HSE12s predicts that Si2GeC in P-4m2 (remark: doubtful: the cell and its end members may not have kept one structure) has a SiC–SiGe mixing energy (F-43m endmembers as reference) of 488.4 meV/atom.